tetragonal ZnCdSn<sub>6</sub>Te<sub>8</sub> in I4/mmm, No. 139 was studied in PBEsol (remark: doubtful: the cell and its end members may not have kept one structure), where its alloy formation enthalpy from the P4/mmm parent compounds CdSn<sub>3</sub>Te<sub>4</sub> and ZnSn<sub>3</sub>Te<sub>4</sub> equals -0.246 meV/atom.